Calculated properties

CuMnO2 (P4/mmm) | GGA-PBE | net magnetization 0.00 μ_B/atom
AgCrVO5 (Pmn21) | PBE+U | net magnetization 0.25 μ_B/atom
Mn3Rh3Sn2 (P4mm) | LAK | net magnetization 1.56 μ_B/atom
CoNi3O4 (Cmmm) | GGA-PBE | net magnetization 1.07 μ_B/atom
LiCrS2 (C2/m), +1.6% biaxial strain in the (001) plane, other dimensions held | r²SCAN | net magnetization 0.00 μ_B/atom
GdZnPO (R-3m), uniaxial [1-100] strain of +0.5% | GGA-PBEsol | net magnetization 1.75 μ_B/atom
ordered VS1.5Se0.5 (P-6m2), +3% equibiaxial strain in (0001) | LDA | net magnetization 0.20 μ_B/atom
Cr3GeO8 (Pmmm), using the Cr3SiO8 cell parameters | LDA | net magnetization 0.50 μ_B/atom
Cr3Fe3Ga2 (Amm2), on the lattice of Cr3Fe3Sn2 | GGA-PBEsol | net magnetization 0.79 μ_B/atom
γ′-Fe3PdN, using the Fe3NiN cell parameters | revTPSS | net magnetization 1.59 μ_B/atom
CoNi2Cu2 (R3m) | AM05 | net magnetization 0.44 μ_B/atom
MnFeCo3Pd3 (P4mm) | RPBE | net magnetization 1.60 μ_B/atom
Co3PdPt3 (R3) | GGA-PBEsol | net magnetization 0.98 μ_B/atom
Y2CrMnO6 (P21/c) | r²SCAN | net magnetization 0.70 μ_B/atom
VNbO4 (Cmmm), uniaxial ε_[100] = -3%, ε⊥ = 0 | GGA-PBEsol | net magnetization 0.30 μ_B/atom
VNbS4 (P-6m2), -1.2% biaxial strain in the (0001) plane | rVV10 | net magnetization 0.17 μ_B/atom
FePt (iron platinum) (Pm-3m), using the FeNi cell parameters | r²SCAN | net magnetization 1.69 μ_B/atom; vs expt.: unstrained FePt (L1_0, P4/mmm): saturation moment per atom 1.7 μB (approximate value, magnetometry)
Mn2Fe2N (Pmma) | GGA-PBEsol (remark: doubtful) | net magnetization 0.74 μ_B/atom
CuCrS2 (R3m) | LDA | net magnetization 0.75 μ_B/atom
Pt4CoAl3 (P3m1) | LDA (VWN) | net magnetization 0.12 μ_B/atom
ordered Sr0.5Ca0.5RuO3 (Amm2), uniaxial [001] strain of +0.8% | AM05 (remark: doubtful) | net magnetization 0.00 μ_B/atom
B8 ferrous oxide | GGA-PBE (remark: not the ground state) | net magnetization 2.00 μ_B/atom
V2TaMoO8 (Cmmm), uniaxial ε_[100] = -2.25%, ε⊥ = 0 | GGA-PBE | net magnetization 0.39 μ_B/atom
TiNiSi-type MnNiGe, uniaxial ε_[010] = +3.6%, ε⊥ = 0 | GGA-PBE | net magnetization 1.01 μ_B/atom